scalar-relativistic ωB97M-V predicts that a single gas-phase pair of neutral Be and Hf atoms (ΔE = E_pair − ΣE_atom, lowest electronic state identified) (remark: not checked against measurements; lacks spin-orbit coupling, which matters here) has a potential energy of interaction with the atoms 1.3 Å apart of 10.13 eV, a potential energy of interaction with the atoms 1.4 Å apart of 7.058 eV, a potential energy of interaction with the atoms 1.5 Å apart of 5.073 eV, a potential energy of interaction with the atoms 1.6 Å apart of 3.727 eV, a potential energy of interaction with the atoms 1.8 Å apart of 1.881 eV and a potential energy of interaction with the atoms 2 Å apart of 0.482 eV.

scalar-relativistic ωB97M-V predicts that a single gas-phase pair of neutral Ne and Ni atoms (ΔE = E_pair − ΣE_atom, lowest electronic state identified) (remark: not checked against measurements) has a potential energy of interaction with the atoms 1.6 Å apart of 2.298 eV, a potential energy of interaction with the atoms 1.8 Å apart of 1.009 eV, a potential energy of interaction with the atoms 2 Å apart of 0.486 eV, a potential energy of interaction with the atoms 2.2 Å apart of 0.267 eV, a potential energy of interaction with the atoms 2.4 Å apart of 0.166 eV and a potential energy of interaction with the atoms 2.6 Å apart of 0.112 eV.

scalar-relativistic LDA gives a single gas-phase pair of neutral Ni and Ru atoms (ΔE = E_pair − ΣE_atom, lowest electronic state identified) (remark: not checked against measurements) a potential energy of interaction with the atoms 1.3 Å apart of 19.83 eV, a potential energy of interaction with the atoms 1.4 Å apart of 9.879 eV, a potential energy of interaction with the atoms 1.5 Å apart of 3.903 eV, a potential energy of interaction with the atoms 1.6 Å apart of 0.355 eV, a potential energy of interaction with the atoms 1.8 Å apart of -3.379 eV and a potential energy of interaction with the atoms 2 Å apart of -4.431 eV.

scalar-relativistic Hartree-Fock predicts that a single gas-phase pair of neutral Li and Pb atoms (ΔE = E_pair − ΣE_atom, lowest electronic state identified) (remark: not checked against measurements) has a potential energy of interaction with the atoms 0.125 Å apart of 10063.0 eV, a potential energy of interaction with the atoms 0.15 Å apart of 7138.2 eV, a potential energy of interaction with the atoms 0.2 Å apart of 3974.2 eV, a potential energy of interaction with the atoms 0.25 Å apart of 2467.0 eV, a potential energy of interaction with the atoms 0.3 Å apart of 1639.8 eV and a potential energy of interaction with the atoms 0.35 Å apart of 1130.1 eV.

scalar-relativistic r²SCAN gives a single gas-phase pair of neutral Ru and Te atoms (ΔE = E_pair − ΣE_atom, lowest electronic state identified) (remark: not checked against measurements) a potential energy of interaction with the atoms 0.8 Å apart of 638.1 eV, a potential energy of interaction with the atoms 0.9 Å apart of 402.2 eV, a potential energy of interaction with the atoms 1 Å apart of 260.4 eV, a potential energy of interaction with the atoms 1.1 Å apart of 170.3 eV, a potential energy of interaction with the atoms 1.2 Å apart of 110.6 eV and a potential energy of interaction with the atoms 1.3 Å apart of 71.65 eV.

scalar-relativistic r²SCAN gives an isolated pair of neutral Si and K atoms (lowest electronic state found, relative to the separate atoms) (remark: not checked against measurements) a potential energy of interaction with the atoms 1.6 Å apart of 7.768 eV, a potential energy of interaction with the atoms 1.8 Å apart of 3.864 eV, a potential energy of interaction with the atoms 2 Å apart of 1.869 eV, a potential energy of interaction with the atoms 2.2 Å apart of 0.280 eV, a potential energy of interaction with the atoms 2.4 Å apart of -0.794 eV and a potential energy of interaction with the atoms 2.6 Å apart of -1.394 eV.

scalar-relativistic CCSD(T) predicts that a single gas-phase pair of neutral Zn and Au atoms (ΔE = E_pair − ΣE_atom, lowest electronic state identified) (remark: not checked against measurements) has a potential energy of interaction with the atoms 0.9 Å apart of 298.4 eV, a potential energy of interaction with the atoms 1 Å apart of 187.8 eV, a potential energy of interaction with the atoms 1.1 Å apart of 120.1 eV, a potential energy of interaction with the atoms 1.2 Å apart of 76.28 eV, a potential energy of interaction with the atoms 1.3 Å apart of 48.15 eV and a potential energy of interaction with the atoms 1.4 Å apart of 30.16 eV.

scalar-relativistic Hartree-Fock predicts that a single gas-phase pair of neutral N and Os atoms (ΔE = E_pair − ΣE_atom, lowest electronic state identified) (remark: not checked against measurements; lacks spin-orbit coupling, which matters here) has a potential energy of interaction with the atoms 1.4 Å apart of 2.127 eV and a potential energy of interaction with the atoms 1.5 Å apart of 0.656 eV.

scalar-relativistic LDA predicts that a single gas-phase pair of neutral Nb and Re atoms (ΔE = E_pair − ΣE_atom, lowest electronic state identified) (remark: not checked against measurements; lacks spin-orbit coupling, which matters here) has a potential energy of interaction with the atoms 1.1 Å apart of 125.4 eV, a potential energy of interaction with the atoms 1.2 Å apart of 72.11 eV, a potential energy of interaction with the atoms 1.3 Å apart of 39.35 eV, a potential energy of interaction with the atoms 1.4 Å apart of 19.16 eV, a potential energy of interaction with the atoms 1.5 Å apart of 6.900 eV and a potential energy of interaction with the atoms 1.6 Å apart of -0.332 eV.

scalar-relativistic CCSD(T) gives an isolated pair of neutral Fe and Se atoms (lowest electronic state found, relative to the separate atoms) (remark: not checked against measurements; less sure, as one determinant describes the pair poorly) a potential energy of interaction with the atoms 1 Å apart of 102.8 eV.

scalar-relativistic PBE0 gives a single gas-phase pair of neutral H and Ir atoms (ΔE = E_pair − ΣE_atom, lowest electronic state identified) (remark: not checked against measurements; lacks spin-orbit coupling, which matters here) a potential energy of interaction with the atoms 1 Å apart of 4.936 eV, a potential energy of interaction with the atoms 1.1 Å apart of 1.135 eV, a potential energy of interaction with the atoms 1.2 Å apart of -1.122 eV and a potential energy of interaction with the atoms 1.3 Å apart of -2.400 eV.

scalar-relativistic Hartree-Fock gives an isolated pair of neutral As and Lu atoms (lowest electronic state found, relative to the separate atoms) (remark: not checked against measurements) a potential energy of interaction with the atoms 1.4 Å apart of 34.29 eV, a potential energy of interaction with the atoms 1.5 Å apart of 23.14 eV, a potential energy of interaction with the atoms 1.6 Å apart of 15.62 eV, a potential energy of interaction with the atoms 1.8 Å apart of 6.526 eV, a potential energy of interaction with the atoms 2 Å apart of 1.979 eV and a potential energy of interaction with the atoms 2.2 Å apart of 0.005 eV.

scalar-relativistic r²SCAN gives a single gas-phase pair of neutral Ag and Au atoms (ΔE = E_pair − ΣE_atom, lowest electronic state identified) (remark: not checked against measurements) a potential energy of interaction with the atoms 0.4 Å apart of 8233.4 eV, a potential energy of interaction with the atoms 0.45 Å apart of 5726.0 eV, a potential energy of interaction with the atoms 0.5 Å apart of 4106.4 eV, a potential energy of interaction with the atoms 0.6 Å apart of 2264.3 eV, a potential energy of interaction with the atoms 0.7 Å apart of 1301.4 eV and a potential energy of interaction with the atoms 0.8 Å apart of 763.8 eV.

scalar-relativistic r²SCAN gives a single gas-phase pair of neutral F and Zn atoms (ΔE = E_pair − ΣE_atom, lowest electronic state identified) (remark: not checked against measurements) a potential energy of interaction with the atoms 0.15 Å apart of 9157.7 eV, a potential energy of interaction with the atoms 0.2 Å apart of 5202.6 eV, a potential energy of interaction with the atoms 0.25 Å apart of 3276.5 eV, a potential energy of interaction with the atoms 0.3 Å apart of 2211.3 eV, a potential energy of interaction with the atoms 0.35 Å apart of 1491.4 eV and a potential energy of interaction with the atoms 0.4 Å apart of 1022.3 eV.

scalar-relativistic Hartree-Fock gives an isolated pair of neutral Se and Os atoms (lowest electronic state found, relative to the separate atoms) (remark: not checked against measurements; lacks spin-orbit coupling, which matters here) a potential energy of interaction with the atoms 1.8 Å apart of 3.397 eV and a potential energy of interaction with the atoms 2 Å apart of -0.115 eV.

scalar-relativistic MP2 gives a single gas-phase pair of neutral Mn and Bi atoms (ΔE = E_pair − ΣE_atom, lowest electronic state identified) (remark: not checked against measurements; lacks spin-orbit coupling, which matters here; less sure, as one determinant describes the pair poorly) a potential energy of interaction with the atoms 1.3 Å apart of 57.73 eV.

scalar-relativistic PBE0 predicts that a single gas-phase pair of neutral Mg and Os atoms (ΔE = E_pair − ΣE_atom, lowest electronic state identified) (remark: not checked against measurements; lacks spin-orbit coupling, which matters here) has a potential energy of interaction with the atoms 1.5 Å apart of 12.86 eV, a potential energy of interaction with the atoms 1.6 Å apart of 8.474 eV, a potential energy of interaction with the atoms 1.8 Å apart of 3.435 eV, a potential energy of interaction with the atoms 2 Å apart of 0.769 eV, a potential energy of interaction with the atoms 2.2 Å apart of -0.493 eV and a potential energy of interaction with the atoms 2.4 Å apart of -0.950 eV.

scalar-relativistic PBE0 predicts that an isolated pair of neutral Rb and Y atoms (lowest electronic state found, relative to the separate atoms) (remark: not checked against measurements) has a potential energy of interaction with the atoms 0.7 Å apart of 718.4 eV, a potential energy of interaction with the atoms 0.8 Å apart of 456.2 eV, a potential energy of interaction with the atoms 0.9 Å apart of 301.6 eV, a potential energy of interaction with the atoms 1 Å apart of 203.1 eV, a potential energy of interaction with the atoms 1.1 Å apart of 139.5 eV and a potential energy of interaction with the atoms 1.2 Å apart of 96.73 eV.

scalar-relativistic LDA gives a single gas-phase pair of neutral Ti and Sn atoms (ΔE = E_pair − ΣE_atom, lowest electronic state identified) (remark: not checked against measurements) a potential energy of interaction with the atoms 2 Å apart of -0.508 eV, a potential energy of interaction with the atoms 2.2 Å apart of -2.148 eV and a potential energy of interaction with the atoms 2.4 Å apart of -2.766 eV.

scalar-relativistic r²SCAN predicts that an isolated pair of neutral Xe and Ta atoms (lowest electronic state found, relative to the separate atoms) (remark: not checked against measurements; lacks spin-orbit coupling, which matters here) has a potential energy of interaction with the atoms 3.25 Å apart of 0.043 eV and a potential energy of interaction with the atoms 3.5 Å apart of 0.008 eV.

scalar-relativistic LDA predicts that an isolated pair of neutral Kr and Pb atoms (lowest electronic state found, relative to the separate atoms) (remark: not checked against measurements; lacks spin-orbit coupling, which matters here) has a potential energy of interaction with the atoms 3 Å apart of -0.229 eV and a potential energy of interaction with the atoms 3.25 Å apart of -0.220 eV.

scalar-relativistic r²SCAN gives a single gas-phase pair of neutral La and Hf atoms (ΔE = E_pair − ΣE_atom, lowest electronic state identified) (remark: not checked against measurements) a potential energy of interaction with the atoms 0.4 Å apart of 8573.4 eV, a potential energy of interaction with the atoms 0.45 Å apart of 5905.1 eV, a potential energy of interaction with the atoms 0.5 Å apart of 4209.2 eV, a potential energy of interaction with the atoms 0.6 Å apart of 2289.1 eV, a potential energy of interaction with the atoms 0.7 Å apart of 1301.1 eV and a potential energy of interaction with the atoms 0.8 Å apart of 769.4 eV.

scalar-relativistic LDA gives an isolated pair of neutral Li and Ca atoms (lowest electronic state found, relative to the separate atoms) (remark: not checked against measurements) a potential energy of interaction with the atoms 0.3 Å apart of 668.9 eV, a potential energy of interaction with the atoms 0.35 Å apart of 467.9 eV, a potential energy of interaction with the atoms 0.4 Å apart of 335.8 eV, a potential energy of interaction with the atoms 0.45 Å apart of 247.5 eV, a potential energy of interaction with the atoms 0.5 Å apart of 187.5 eV and a potential energy of interaction with the atoms 0.6 Å apart of 116.5 eV.

scalar-relativistic MP2 predicts that a single gas-phase pair of neutral N and Ga atoms (ΔE = E_pair − ΣE_atom, lowest electronic state identified) (remark: not checked against measurements) has a potential energy of interaction with the atoms 0.4 Å apart of 861.2 eV, a potential energy of interaction with the atoms 0.45 Å apart of 603.1 eV, a potential energy of interaction with the atoms 0.5 Å apart of 430.7 eV, a potential energy of interaction with the atoms 0.6 Å apart of 233.1 eV, a potential energy of interaction with the atoms 0.7 Å apart of 134.7 eV and a potential energy of interaction with the atoms 0.8 Å apart of 80.92 eV.